DFT results

Formula; Space group; System; Theory; Net moment [μB per atom]
Ag2CoSn; Pm; spins ferromagnetic; r2SCAN+rVV10; 0.41
FeMn3O7; R-3; -; r²SCAN; 0.45
EuFe6Co6C6; R-3m; -; PBE+U; 0.04
V5GaC2; I4/mcm; -; PBE; 0.00